We ran harmonic transition-state theory on optB88-vdW//rev-vdW-DF2 on CH3CH(CH3)NCHCHNC(CH2)CH3* -> CH3CH(CH3)NCHCNC(CH2)CH3* + H* on δ-Ni2Si(100) with Ni termination, in the b < a < c setting (remark: the same calculation in rev-vdW-DF2 missed its lab check on barriers) and found that its log10(kf/s⁻¹) at 200 °C is 7.2, its log10(kf/s⁻¹) at 300 °C is 8.6, its log10(kf/s⁻¹) at 400 °C is 9.5, its log10 of the site-normalized backward rate constant in s⁻¹ at unit coverages, 300 °C is 7.5 and its common logarithm of the reaction probability per molecule striking the surface from the gas at 300 °C is 0.0.

We ran harmonic transition-state theory on r2SCAN+rVV10//rev-vdW-DF2 on the reaction SiClN(CH3)2* → N(CH3)2* + SiCl* on Si-terminated hexagonal MoSi2(10-11) (remark: the same calculation in rev-vdW-DF2 missed its lab check on barriers; the surface itself rearranges) and found that its log10(kf/s⁻¹) at 200 °C is 8.4, its log10(kf/s⁻¹) at 300 °C is 9.3, its log10(kf/s⁻¹) at 400 °C is 9.9 and its log10 of the site-normalized backward rate constant in s⁻¹ at unit coverages, 300 °C is 7.7.

When C2(ads) → 2 C(ads) on NiSi2(111) (Si termination) is calculated with harmonic transition-state theory on rev-vdW-DF2 (remark: this method missed its lab check on barriers; the surface itself rearranges; a much lower path may exist), the log10(kf/s⁻¹) at 200 °C is -16.9, the log10(kf/s⁻¹) at 300 °C is -11.7, the log10(kf/s⁻¹) at 400 °C is -8.1 and the log10 of the site-normalized backward rate constant in s⁻¹ at unit coverages, 300 °C is 4.4.

We ran harmonic transition-state theory on r2SCAN+rVV10//rev-vdW-DF2 on scission of surface-bound SiF3CH3 into surface-bound CH3 and SiF3 on the Ni/Si termination of NiSi(111) (remark: the same calculation in rev-vdW-DF2 missed its lab check on barriers) and found that its log10(kf/s⁻¹) at 200 °C is -4.3, its log10(kf/s⁻¹) at 300 °C is -1.5, its log10(kf/s⁻¹) at 400 °C is 0.4, its log10 of the site-normalized backward rate constant in s⁻¹ at unit coverages, 300 °C is -11.0 and its common logarithm of the reaction probability per molecule striking the surface from the gas at 300 °C is -14.2.

We ran harmonic transition-state theory on optB88-vdW//rev-vdW-DF2 on Mo(C2H5)F2(ads) → MoF2(ads) + C2H5(ads) on Mo(110) (remark: the same calculation in rev-vdW-DF2 missed its lab check on barriers) and found that its log10(kf/s⁻¹) at 200 °C is 8.9, its log10(kf/s⁻¹) at 300 °C is 9.6, its log10(kf/s⁻¹) at 400 °C is 10.1 and its log10 of the site-normalized backward rate constant in s⁻¹ at unit coverages, 300 °C is 4.5.

We ran harmonic transition-state theory on r2SCAN+rVV10//rev-vdW-DF2 on the dissociation step c-CH(O)CHCHCHCH(ad) → c-C5H5(ad) + O(ad) on ruthenium (10-11) (remark: the same calculation in rev-vdW-DF2 missed its lab check on barriers) and found that its log10(kf/s⁻¹) at 200 °C is 7.2, its log10(kf/s⁻¹) at 300 °C is 8.2, its log10(kf/s⁻¹) at 400 °C is 9.0 and its log10 of the site-normalized backward rate constant in s⁻¹ at unit coverages, 300 °C is -4.7.

We ran harmonic transition-state theory on RPBE//rev-vdW-DF2 on detachment of CH2CHCH2 from surface-bound Al(CH2CHCH2), with both CH2CHCH2 and Al staying adsorbed, on Al/Ir-terminated IrAl(110) and found that its log10(kf/s⁻¹) at 200 °C is 3.9, its log10(kf/s⁻¹) at 300 °C is 5.4, its log10(kf/s⁻¹) at 400 °C is 6.5 and its log10 of the site-normalized backward rate constant in s⁻¹ at unit coverages, 300 °C is 4.6.

We ran harmonic transition-state theory on RPBE//rev-vdW-DF2 on *CH3N(C)CH2CNCH2 → *CH3N(C)CH2CNCH + *H over Co(0001) and found that its log10(kf/s⁻¹) at 200 °C is 7.9, its log10(kf/s⁻¹) at 300 °C is 8.9, its log10(kf/s⁻¹) at 400 °C is 9.5 and its log10 of the site-normalized backward rate constant in s⁻¹ at unit coverages, 300 °C is 7.6.

We ran harmonic transition-state theory on RPBE//rev-vdW-DF2 on loss of a C atom from CCHCHCHCC* to the Rh(211) surface, leaving CCHCHCHC* + C* and found that its log10(kf/s⁻¹) at 200 °C is 1.6, its log10(kf/s⁻¹) at 300 °C is 3.7, its log10(kf/s⁻¹) at 400 °C is 5.2 and its log10 of the site-normalized backward rate constant in s⁻¹ at unit coverages, 300 °C is -1.6.

When loss of a C atom from COH* to the Ir(211) surface, leaving OH* + C* is calculated with harmonic transition-state theory on RPBE//rev-vdW-DF2, the log10(kf/s⁻¹) at 200 °C is -3.6, the log10(kf/s⁻¹) at 300 °C is -0.7, the log10(kf/s⁻¹) at 400 °C is 1.3 and the log10 of the site-normalized backward rate constant in s⁻¹ at unit coverages, 300 °C is 0.2.

When the surface reaction CCCC(ads) → CCC(ads) + C(ads) on Ru/Si-terminated, CsCl-structured RuSi(110) is calculated with harmonic transition-state theory on rev-vdW-DF2 (remark: this method missed its lab check on barriers; the surface itself rearranges), the log10(kf/s⁻¹) at 200 °C is -2.7, the log10(kf/s⁻¹) at 300 °C is 0.1, the log10(kf/s⁻¹) at 400 °C is 2.0 and the log10 of the site-normalized backward rate constant in s⁻¹ at unit coverages, 300 °C is 0.7.

When the reaction Al(N(CH3)2)2I* → Al(N(CH3)2)2* + I* on Al-terminated θ-CuAl2(001) is calculated with harmonic transition-state theory on RPBE//rev-vdW-DF2, the log10(kf/s⁻¹) at 200 °C is 5.0, the log10(kf/s⁻¹) at 300 °C is 6.4, the log10(kf/s⁻¹) at 400 °C is 7.3, the log10 of the site-normalized backward rate constant in s⁻¹ at unit coverages, 300 °C is 7.3 and the common logarithm of the reaction probability per molecule striking the surface from the gas at 300 °C is -3.0.

We ran harmonic transition-state theory on r2SCAN+rVV10//rev-vdW-DF2 on the reaction 2 NH* → NH2* + N* on Mo/N-terminated β-Mo2N(001) (remark: the same calculation in rev-vdW-DF2 missed its lab check on barriers; a much lower path may exist) and found that its log10 of the forward rate constant in site⁻¹ s⁻¹ at 200 °C and unit coverages is -7.8, its log10 of the forward rate constant in site⁻¹ s⁻¹ at 300 °C and unit coverages is -4.2, its log10 of the forward rate constant in site⁻¹ s⁻¹ at 400 °C and unit coverages is -1.7 and its log10 of the site-normalized backward rate constant in s⁻¹ at unit coverages, 300 °C is -3.1.

When the surface reaction cyclo[C(O)CCHCHCH](a) → CHCHCHCCO(a) on the Cu(111) facet is calculated with harmonic transition-state theory on r2SCAN+rVV10//rev-vdW-DF2 (remark: the same calculation in rev-vdW-DF2 missed its lab check on barriers), the log10(kf/s⁻¹) at 200 °C is -1.2, the log10(kf/s⁻¹) at 300 °C is 1.4, the log10(kf/s⁻¹) at 400 °C is 3.3 and the log10 of the reverse rate constant in s⁻¹ at 300 °C is 5.6.

When the reaction between adsorbed H2O and one oxygen adatom to yield 2 surface-bound OH species on the Co/Si-terminated (110) face of CoSi2 is calculated with harmonic transition-state theory on rev-vdW-DF2 (remark: this method missed its lab check on barriers), the log10 of the forward rate constant in site⁻¹ s⁻¹ at 200 °C and unit coverages is 11.3, the log10 of the forward rate constant in site⁻¹ s⁻¹ at 300 °C and unit coverages is 11.3, the log10 of the forward rate constant in site⁻¹ s⁻¹ at 400 °C and unit coverages is 11.3 and the log10 of the site-normalized backward rate constant in s⁻¹ at unit coverages, 300 °C is 10.0.

We ran harmonic transition-state theory on RPBE//rev-vdW-DF2 on the reaction CH3CH2CH2* → CH3CH2CH* + H* on Si/Ti-terminated C54-TiSi2(131) (axes a < b < c) and found that its log10(kf/s⁻¹) at 200 °C is 5.5, its log10(kf/s⁻¹) at 300 °C is 6.8, its log10(kf/s⁻¹) at 400 °C is 7.8 and its log10 of the site-normalized backward rate constant in s⁻¹ at unit coverages, 300 °C is 6.4.

We ran harmonic transition-state theory on RPBE//rev-vdW-DF2 on the surface dissociation step Ti(NH)I* + * → Ti(NH)* + I* on N/Ti-terminated TiN(100) and found that its log10(kf/s⁻¹) at 200 °C is -1.6, its log10(kf/s⁻¹) at 300 °C is 0.9, its log10(kf/s⁻¹) at 400 °C is 2.6 and its log10 of the site-normalized backward rate constant in s⁻¹ at unit coverages, 300 °C is 11.5.

We ran harmonic transition-state theory on optB88-vdW//rev-vdW-DF2 on AlH2F(a) → AlH2(a) + F(a) on the Al-terminated (110) face of Al3Ta (remark: the same calculation in rev-vdW-DF2 missed its lab check on barriers) and found that its log10(kf/s⁻¹) at 200 °C is 6.5, its log10(kf/s⁻¹) at 300 °C is 7.7, its log10(kf/s⁻¹) at 400 °C is 8.5, its log10 of the site-normalized backward rate constant in s⁻¹ at unit coverages, 300 °C is 12.9 and its common logarithm of the reaction probability per molecule striking the surface from the gas at 300 °C is 0.0.

We ran harmonic transition-state theory on optB88-vdW//rev-vdW-DF2 on the reaction C2H5* → CH3CH* + H* on Al-terminated Al3Ti(110) (remark: the same calculation in rev-vdW-DF2 missed its lab check on barriers) and found that its log10(kf/s⁻¹) at 200 °C is 1.9, its log10(kf/s⁻¹) at 300 °C is 3.7, its log10(kf/s⁻¹) at 400 °C is 5.0 and its log10 of the site-normalized backward rate constant in s⁻¹ at unit coverages, 300 °C is 5.6.

When H2* + Cl* → HCl* + H* on an Al/Ni-terminated NiAl(110) slab is calculated with harmonic transition-state theory on r2SCAN+rVV10//rev-vdW-DF2 (remark: the same calculation in rev-vdW-DF2 missed its lab check on barriers; DFT didn't follow the whole path), the log10 of the forward rate constant in site⁻¹ s⁻¹ at 200 °C and unit coverages is 2.2, the log10 of the forward rate constant in site⁻¹ s⁻¹ at 300 °C and unit coverages is 3.6, the log10 of the forward rate constant in site⁻¹ s⁻¹ at 400 °C and unit coverages is 4.5 and the log10 of the site-normalized backward rate constant in s⁻¹ at unit coverages, 300 °C is 9.8.

We ran harmonic transition-state theory on optB88-vdW//rev-vdW-DF2 on SiHCl(a) → SiCl(a) + H(a) on the Si-terminated (10-12) face of NbSi2 (remark: the same calculation in rev-vdW-DF2 missed its lab check on barriers) and found that its log10(kf/s⁻¹) at 200 °C is 12.8, its log10(kf/s⁻¹) at 300 °C is 12.8, its log10(kf/s⁻¹) at 400 °C is 12.9 and its log10 of the site-normalized backward rate constant in s⁻¹ at unit coverages, 300 °C is 9.2.

We ran harmonic transition-state theory on rev-vdW-DF2 on the reaction Ti(N(CH3)2)2(CH3)Cl* → Ti(N(CH3)2)2Cl* + CH3* on Al-terminated γ-TiAl(110) (remark: this method missed its lab check on barriers) and found that its log10(kf/s⁻¹) at 200 °C is 7.6, its log10(kf/s⁻¹) at 300 °C is 8.7, its log10(kf/s⁻¹) at 400 °C is 9.4 and its log10 of the site-normalized backward rate constant in s⁻¹ at unit coverages, 300 °C is 5.6.

When WO(N(CH3)2)* decomposition to WO* and N(CH3)2* over W(110) is calculated with harmonic transition-state theory on optB88-vdW//rev-vdW-DF2 (remark: the same calculation in rev-vdW-DF2 missed its lab check on barriers), the log10(kf/s⁻¹) at 200 °C is 0.7, the log10(kf/s⁻¹) at 300 °C is 2.9, the log10(kf/s⁻¹) at 400 °C is 4.4 and the log10 of the site-normalized backward rate constant in s⁻¹ at unit coverages, 300 °C is 9.8.

We ran harmonic transition-state theory on RPBE//rev-vdW-DF2 on HI* + O* → OH* + I* on an Al/Co-terminated CoAl(110) slab (remark: no saddle was found on the path) and found that its log10 of the forward rate constant in site⁻¹ s⁻¹ at 200 °C and unit coverages is 11.8, its log10 of the forward rate constant in site⁻¹ s⁻¹ at 300 °C and unit coverages is 12.2, its log10 of the forward rate constant in site⁻¹ s⁻¹ at 400 °C and unit coverages is 12.4 and its log10 of the site-normalized backward rate constant in s⁻¹ at unit coverages, 300 °C is 0.4.

When the reaction Ta((CH3)3CN)(N(CH3)2)3(NH2)* → Ta((CH3)3CN)(HN(CH3)2)(N(CH3)2)2(NH)* on N-terminated ε-TaN(10-11) is calculated with harmonic transition-state theory on optB88-vdW//rev-vdW-DF2 (remark: the same calculation in rev-vdW-DF2 missed its lab check on barriers), the log10(kf/s⁻¹) at 200 °C is -0.6, the log10(kf/s⁻¹) at 300 °C is 1.7, the log10(kf/s⁻¹) at 400 °C is 3.3 and the log10 of the reverse rate constant in s⁻¹ at 300 °C is 1.8.